According to DFT-r2SCAN, the neutral gallium vacancy (site 4 of 4) in ordered Ga0.8Al0.2As in #160 (40-atom cell, μi = μi(pure element)) (remark: doubtful) has a formation energy of 3.7 eV.